PdRuHf2 (#225); r²SCAN; optical dielectric constant (real part, 633 nm) -3.6; optical dielectric constant (imaginary part, 633 nm) 8.8